Computed values

formula, symmetry, case, theory, result
HfZrN₂, No. 99, -, PBEsol, length of lattice vector a 3.192 Å; c-axis lattice parameter 13.62 Å; D_calc 10.69 g/cc; mean distance to the closest neighbouring atom 2.247 Å; smallest first-neighbour distance of zirconium 2.257 Å; longest Zr bond length in the first coordination shell 2.309 Å
VOCl₃, No. 136, P = 1.5 GPa, r²SCAN+rVV10, conduction-band effective mass 1.44 m0
ZrTiSiGe, No. 25, -, PET-OMat-S (machine-learned potential), enthalpy of formation -0.52 eV atom⁻¹
WIr, P4/mmm, -, RPBE, enthalpy of formation -0.27 eV atom⁻¹